Simulation summary

| compound | symmetry | theory | calculated E_gap [eV] | measured |
|---|---|---|---|---|
| Ag₂SiO₃ | P2₁2₁2₁, orthorhombic | evGW0 | 2.6 | - |
| Bi₂GeO₅ | Cmc2₁, orthorhombic | G0W0 with spin-orbit coupling | 3.9 | Bi2GeO5 (orthorhombic, Cmc21): optical gap = 3.35 eV (powder, nanostructure, from absorption edge near 370 nm, nanosheet microflowers, UV-vis diffuse reflectance) |
| defect chalcopyrite ZnGa₂Te₄ | - | DD-RSH-CAM with spin-orbit coupling | 1.7 | band gap = 1.35 eV (defect chalcopyrite, 298 K, structure uncertain) |
| NaAl₅Ti₂O₁₂ | Pbam, orthorhombic | HSE06 | 4.6 | - |